{"formula": "L12 Fe3Ge", "xc": "r2SCAN", "modulus of rigidity (G) [GPa]": 74.0, "Young's modulus [GPa]": 194, "ν": 0.31, "mass density [g/cm3]": 8.11, "incompressibility K [GPa]": 170, "universal anisotropy index A^U": 1.4}
{"formula": "AgPbY", "sg": "P-62m, No. 189", "xc": "r2SCAN", "modulus of rigidity (G) [GPa]": 36.3, "Young's modulus [GPa]": 93.3, "ν": 0.29, "mass density [g/cm3]": 9.09, "incompressibility K [GPa]": 72.4, "universal anisotropy index A^U": 0.27}
{"formula": "CeGa", "sg": "Cmcm, No. 63", "xc": "r2SCAN", "modulus of rigidity (G) [GPa]": 27.4, "Young's modulus [GPa]": 68.5, "ν": 0.25, "mass density [g/cm3]": 6.61, "incompressibility K [GPa]": 46.1, "universal anisotropy index A^U": 0.94}
{"formula": "GaIr2La2", "sg": "Immm, No. 71", "xc": "r2SCAN", "modulus of rigidity (G) [GPa]": 26.2, "Young's modulus [GPa]": 72.8, "ν": 0.39, "mass density [g/cm3]": 10.9, "incompressibility K [GPa]": 107, "universal anisotropy index A^U": 1.1}